Computed values

Cd1 Te1 (space group F-43m, cubic), in hydrostatic tension by r2SCAN (remark: past the first instability in r2SCAN) => hydrostatic tensile stress at a mean linear strain of 12% 6.18 GPa, hydrostatic tensile stress at a mean linear strain of 14% 6.29 GPa, hydrostatic tensile stress at a mean linear strain of 16% 6.27 GPa, hydrostatic tensile stress at a mean linear strain of 18% 6.16 GPa, hydrostatic tensile stress at a mean linear strain of 20% 5.99 GPa
C1 W1 (space group P-6m2, hexagonal), WC-type structure, in hydrostatic tension by PBEsol (remark: past the first instability in r2SCAN) => hydrostatic tensile stress at a mean linear strain of 12% 65.5 GPa, hydrostatic tensile stress at a mean linear strain of 14% 67.0 GPa, hydrostatic tensile stress at a mean linear strain of 16% 67.2 GPa, hydrostatic tensile stress at a mean linear strain of 18% 66.4 GPa, hydrostatic tensile stress at a mean linear strain of 20% 64.8 GPa